r2SCAN meta-GGA predicts that the Ru 3d level in WRu<sub>3</sub> [P-6m2] (reference: ruthenium, in space group 194) has a binding energy relative to the Fermi level of 279.81 eV, a core-level shift (CLS) of -0.19 eV, an initial-state shift of -0.19 eV and a core-hole screening contribution to the binding energy shift of 0.01 eV.

HSE06 hybrid DFT predicts that the B 1s level in AlB2-type yttrium diboride has a binding energy relative to the Fermi level of 186.74 eV.

r2SCAN meta-GGA gives the Hf 4f level in 1T-hafnium(IV) telluride (reference: hafnium, in space group 194) a binding energy relative to the Fermi level of 15.63 eV, a core-level shift (CLS) of 1.43 eV, an initial-state shift of 1.39 eV and a core-hole screening contribution to the binding energy shift of 0.04 eV.

r2SCAN meta-GGA predicts that the Ge 3d level in hexagonal Pd<sub>2</sub>Ge (reference: germanium, in space group 227) has a binding energy relative to the Fermi level of 29.14 eV, a core-level shift (CLS) of -0.22 eV, an initial-state shift of 0.14 eV and a core-hole screening contribution to the binding energy shift of -0.35 eV.

r2SCAN meta-GGA gives the Ti 2p level in Ti<sub>2</sub>GeSi<sub>3</sub> [Pmmn] (reference: titanium, in space group 194) a binding energy relative to the Fermi level of 454.04 eV, a core-level shift (CLS) of 0.24 eV, an initial-state shift of 0.14 eV and a core-hole screening contribution to the binding energy shift of 0.10 eV.

HSE06 hybrid DFT predicts that the Al 2p3/2 core level of MnFeAl2 [P4/mmm] has a binding energy relative to the Fermi level of 72.20 eV.

r2SCAN meta-GGA predicts that the Ga 2p core level of YRuGa3 [Pm-3m] (reference: gallium, in space group 64) has a binding energy relative to the Fermi level of 1116.11 eV, a core-level shift (CLS) of -0.29 eV, an initial-state shift of -0.34 eV and a core-hole screening contribution to the binding energy shift of 0.06 eV.

HSE06 hybrid DFT predicts that the Rh 3d5/2 level in SrRh<sub>2</sub>P<sub>2</sub> [I4/mmm] has a binding energy relative to the Fermi level of 306.11 eV.

r2SCAN meta-GGA gives the Te 3d level in Sb<sub>4</sub>Te<sub>3</sub> [R-3m] (reference: NiTe2, in space group 164) a binding energy relative to the Fermi level of 572.85 eV, a core-level shift (CLS) of 0.23 eV, an initial-state shift of 0.01 eV and a core-hole screening contribution to the binding energy shift of 0.22 eV.

r2SCAN meta-GGA gives the Mo 3d core level of TiMoN2 [P4/mmm] (reference: molybdenum, in space group 229) a binding energy relative to the Fermi level of 228.56 eV, a core-level shift (CLS) of 0.66 eV, an initial-state shift of 0.96 eV and a core-hole screening contribution to the binding energy shift of -0.30 eV.

HSE06 hybrid DFT predicts that the C 1s level in WC-type molybdenum monocarbide has a binding energy relative to the Fermi level of 281.90 eV.

r2SCAN meta-GGA gives the Zn 2p level in Zr<sub>3</sub>Zn<sub>3</sub>N [Fd-3m] (reference: zinc, in space group 194) a binding energy relative to the Fermi level of 1021.23 eV, a core-level shift (CLS) of -0.57 eV, an initial-state shift of -0.36 eV and a core-hole screening contribution to the binding energy shift of -0.21 eV.